Task: estimate the r²SCAN result for MgSi24Ta11 (space group C2, monoclinic).
Answer: total magnetic moment per atom 0.0 μB/atom

Q: What does r²SCAN+rVV10 give for ScTa3O9 (space group C2/c)?
A: The total magnetic moment per atom is 0.0 μB/atom.

Task: estimate the r²SCAN result for MnCo5 (space group P-62m).
Answer: total magnetic moment per atom 2.1 μB/atom

Q: What does r²SCAN give for B8P8RuSi15 (space group C2, monoclinic)?
A: The total magnetic moment per atom is 0.0 μB/atom.

Task: estimate the HSE result for La2Ni2O5 (space group C2/c, monoclinic).
Answer: total magnetic moment per atom 0.0 μB/atom

Task: estimate the HSE result for CrF4Sr (space group I4/mcm, tetragonal) (remark: the magnetic order is undecided).
Answer: total magnetic moment per atom 0.7 μB/atom

Q: What does r²SCAN+rVV10 give for Cs2Si2Se5 (space group C2/c)?
A: The total magnetic moment per atom is 0.0 μB/atom.

Task: estimate the r²SCAN result for AgCu4Tm (space group F-43m, cubic) (remark: 4f moments left out).
Answer: total magnetic moment per atom 0.0 μB/atom

Q: What does r²SCAN+rVV10 give for Ag2KTe2 (space group I4/mmm, tetragonal)?
A: The total magnetic moment per atom is 0.0 μB/atom.

Task: estimate the r²SCAN result for IrTiZr (space group I4mm, tetragonal).
Answer: total magnetic moment per atom 0.0 μB/atom

Q: What does r²SCAN+rVV10 give for Au6Rb3Se5Tl (space group P31m, trigonal)?
A: The total magnetic moment per atom is 0.0 μB/atom.

Q: What does r²SCAN give for AsSi31Ti16 (space group C2, monoclinic)?
A: The total magnetic moment per atom is 0.0 μB/atom.